formula; space group; system; theory; remark; surface energy per unit area [J/m²]
Y2Zn16In; R3m; (01-11) surface; r2SCAN; -; 1.17
Ag2CuSbS4 (101); No. 121; -; r²SCAN+rVV10; -; 0.46
PtS; R-3m; (0001) surface; vdW-DF-cx; -; 0.32
WNiP (21-31); No. 189; NSP calculation; r2SCAN; -; 1.89
CoAs2O6 (0001); No. 162; -; r²SCAN+U+rVV10; -; 1.13
YMoO3 (010); No. 62; -; r²SCAN+U; may be polar; 1.90
WC-type hafnium monosulfide (20-21); -; -; r2SCAN; -; 1.88
La3Mg2 (105); No. 139; -; r²SCAN+rVV10; -; 0.93
Zr5Ge4 (010); No. 62; -; r2SCAN; -; 1.51
MgAg6Zn6 (013); No. 71; -; r2SCAN; -; 1.04
SrZnGe2 (111); No. 63; -; r2SCAN; -; 0.70
KAg2SbS4 (301); No. 121; -; r2SCAN; -; 0.25
ScAl7Ti8N16 (01-3); No. 2; -; r2SCAN; -; 1.51
TmCuPb; P63mc; (10-12) surface; PBEsol; -; 1.19
Ag2CuSbTe4 (111); No. 121; -; r2SCAN; -; 0.27
La3BiO6 (0001); No. 148; -; r2SCAN; -; 0.64
Li3LaPt2 (11-20); No. 191; -; r2SCAN; -; 0.86
CaMgZn; Amm2; (311) surface; r2SCAN; -; 0.79
PdTe; P42/m; (110) surface; r2SCAN; -; 0.51
Y5Ru2 (11-1); No. 15; -; r2SCAN; -; 1.17
Cu2GeTe3; Imm2; (101) surface; r²SCAN+rVV10; -; 0.45
EuZn5; P6/mmm; (21-30) surface; r²SCAN+rVV10; -; 1.35
In3GaAl8Sb12 (1-32); No. 1; -; r2SCAN; -; 0.58
β-TeO2; Pbca; (001) surface; r²SCAN+D4; -; 0.21